According to r²SCAN, missing O atom with H added, near the boundary of amorphous SiO2 on amorphous InGaZnO4 (within non-crystalline SiO2, 0.3 Å from interface no. 1) (remark: one site in one model; shallow levels aren't counted; the passivant doesn't stay bonded at the defect; its depth differs with its charge) has a stable charge state at the a-InGaZnO4 VBM of 3 e and a stable charge state with the Fermi level at the conduction band minimum of a-InGaZnO4 of 1 e.
At the HISS level, missing O atom with N added, near the boundary of amorphous Al2O3 on amorphous InGaZnO4 (within non-crystalline InGaZnO4, 1.5 Å from interface no. 1) (remark: one site in one model; shallow levels aren't counted; the passivant doesn't stay bonded at the defect; the defect moves or rebonds away from this site; a nearby site is lower; a lower state of another sort isn't counted; includes a wider rearrangement of the stack; its depth differs with its charge) shows a stable charge state at the a-InGaZnO4 VBM of 4 e and a stable charge state with the Fermi level at the conduction band minimum of a-InGaZnO4 of -1 e.
At the TASK level, an O vacancy with added 2 H near the interface of amorphous HfO2 on amorphous InGaZnO4 (2.4 Å into the amorphous InGaZnO4 from interface 1) (remark: one site in one model; shallow levels aren't counted; the passivant doesn't stay bonded at the defect; includes a wider rearrangement of the stack) shows a stable charge state at the a-InGaZnO4 VBM of 4 e and a stable charge state with the Fermi level at the conduction band minimum of a-InGaZnO4 of 0.00 e.